Computed values

With r2SCAN+rVV10, we obtain for the reaction F* + BF2* → BF3 (ligand's removal by a reducing agent's fragment; following BF3 → BF2* + F*; the grafted B is bonded to one Ru of the surface) on Ru(0001) clean surface (surface cell area 1.01 nm²) a R(B-F) in the transition-state geometry, new bond of 2.21 Å, a transition-state interatomic distance of the B–Ru bond broken in the reaction of 3.32 Å, a length of the shortest of 4 scissile F–Ru bonds in the TS geometry of 1.98 Å, a TS bond length r(F–Ru), longest of 4 bonds broken in the reaction of 3.36 Å and a lower bound on the imaginary mode frequency at the first-order saddle point of 158 cm-1.